Calculations on In2GeSiO7 [Cm] with optB88-vdW yield a calculated largest eigenvalue gap in the neighborhood of the Fermi level of 2.409 eV and a calculated HOMO-LUMO energy gap ΔEHL of 2.409 eV. Calculations on tolbachite (copper dichloride) with PBE+D3(BJ) yield a calculated largest eigenvalue gap in the neighborhood of the Fermi level of 3.377 eV and a calculated HOMO-LUMO energy gap ΔEHL of 0.089 eV.